{"compound": "TaPt2", "space_group": "I4/mmm", "system": "(001) surface, 16.8 Å film", "method": "HSEsol", "density of states within about 0.2 eV of the Fermi level [states/eV per atom]": 0.344}
{"compound": "CoMnS3", "space_group": "P21/m", "system": "(100) surface, 11.3 Å film", "method": "HSE06", "density of states within about 0.2 eV of the Fermi level [states/eV per atom]": 0.132, "spin polarisation near the Fermi level [%]": 100, "largest spin moment on one atom [μB]": 3.538}
{"compound": "Mg3Y3CuZn2 (10-10)", "space_group": "No. 189", "system": "film 6.4 angstroms in thickness", "method": "HSE06", "density of states within about 0.2 eV of the Fermi level [states/eV per atom]": 0.806}
{"compound": "LaPtGa2", "system": "(001)-cut slab, roughly 9 angstroms thick, using the ordered phase's crystallographic axes, outermost gallium atoms replaced by aluminum", "method": "PBEsol", "density of states within about 0.2 eV of the Fermi level [states/eV per atom]": 0.965}
{"compound": "kotulskite (PdTe)", "space_group": "P63/mmc", "system": "(10-10) surface, 3.6 Å film", "method": "PBEsol", "density of states within about 0.2 eV of the Fermi level [states/eV per atom]": 0.608}
{"compound": "TaRh", "space_group": "P2/m", "system": "(001) surface, 4.5 Å film", "method": "HSE06", "density of states within about 0.2 eV of the Fermi level [states/eV per atom]": 0.974}
{"compound": "Sc4Au3Ge", "space_group": "No. 166", "method": "LDA", "density of states within about 0.2 eV of the Fermi level [states/eV per atom]": 0.754}
{"compound": "YAlC (110)", "space_group": "No. 63", "system": "film 16.2 angstroms in thickness", "method": "r2SCAN+SOC", "density of states within about 0.2 eV of the Fermi level [states/eV per atom]": 0.378}
{"compound": "V4Rh4Co", "space_group": "No. 139", "method": "r2SCAN+rVV10", "density of states within about 0.2 eV of the Fermi level [states/eV per atom]": 0.940}
{"compound": "Sc3Pd2In3 (10-10)", "space_group": "No. 189", "system": "film 19.2 angstroms in thickness", "method": "HISS", "density of states within about 0.2 eV of the Fermi level [states/eV per atom]": 0.500}
{"compound": "Sc2HfIn3 (110)", "space_group": "No. 123", "system": "film 8.9 angstroms in thickness", "method": "r2SCAN+rVV10", "density of states within about 0.2 eV of the Fermi level [states/eV per atom]": 0.850}
{"compound": "SrZn2GeSi (100)", "space_group": "No. 107", "system": "film 4.3 angstroms in thickness", "method": "HSE06", "density of states within about 0.2 eV of the Fermi level [states/eV per atom]": 0.214}
{"compound": "Sm2Mo2C3", "space_group": "No. 12", "method": "PBEsol", "density of states within about 0.2 eV of the Fermi level [states/eV per atom]": 2.818, "spin polarisation near the Fermi level [%]": 84.04, "largest spin moment on one atom [μB]": 5.311}
{"compound": "Ag9Cu", "space_group": "P4/m", "system": "(101) surface, 10.1 Å film", "method": "rev-vdW-DF2", "remark": "doubtful: the k-mesh, or the interpolation on it, may be too coarse", "density of states within about 0.2 eV of the Fermi level [states/eV per atom]": 0.298}
{"compound": "CaC12", "space_group": "No. 191", "system": "freestanding sheet, N = 3 layers", "method": "rev-vdW-DF2", "density of states within about 0.2 eV of the Fermi level [states/eV per atom]": 0.192}
{"compound": "Mn5FeCo4 (110)", "space_group": "No. 123", "system": "film 4.0 angstroms in thickness", "method": "PBEsol", "remark": "doubtful", "density of states within about 0.2 eV of the Fermi level [states/eV per atom]": 1.504, "spin polarisation near the Fermi level [%]": 36.49, "largest spin moment on one atom [μB]": 2.925}
{"compound": "ZrMoN", "space_group": "P4/nmm", "system": "(100) surface, 4.8 Å film", "method": "PBEsol", "density of states within about 0.2 eV of the Fermi level [states/eV per atom]": 0.979}
{"compound": "Ir2Ni", "system": "(001)-cut slab, ~12 Å slab cut parallel to {110} of the cubic parent structure, with Rh occupying the outermost Ir sites", "method": "PBEsol", "density of states within about 0.2 eV of the Fermi level [states/eV per atom]": 1.485}
{"compound": "CoNiCu6", "space_group": "R3m", "system": "(11-20) surface, 3.7 Å film", "method": "PBEsol", "density of states within about 0.2 eV of the Fermi level [states/eV per atom]": 0.664, "spin polarisation near the Fermi level [%]": -53.05, "largest spin moment on one atom [μB]": 1.905}
{"compound": "Au5Zn4Al", "space_group": "P4/mmm", "method": "HSE06", "density of states within about 0.2 eV of the Fermi level [states/eV per atom]": 0.209}
{"compound": "FePdAl2", "space_group": "No. 123", "method": "AM05", "density of states within about 0.2 eV of the Fermi level [states/eV per atom]": 0.316, "mean Fermi velocity [10⁵ m/s]": 4.511}
{"compound": "Hf2AgCu (110)", "space_group": "No. 99", "system": "film 9.4 angstroms in thickness", "method": "GAM", "density of states within about 0.2 eV of the Fermi level [states/eV per atom]": 0.654}
{"compound": "CaPdCuZn", "space_group": "No. 160", "method": "HSE06", "density of states within about 0.2 eV of the Fermi level [states/eV per atom]": 0.341, "mean Fermi velocity [10⁵ m/s]": 9.429}
{"compound": "BaPdZn2", "space_group": "Cmcm", "system": "(110) surface, 11.8 Å film", "method": "r2SCAN+SOC", "density of states within about 0.2 eV of the Fermi level [states/eV per atom]": 0.466}